[GGA-PBEsol] Hf3Sn2S3Se7 (P3m1), arsenic-on-sulfur substitution (site 2 of 3), site fraction 1/9 (remark: doubtful: it includes the strain energy of another functional's geometry): substitutional energy = 2.47 eV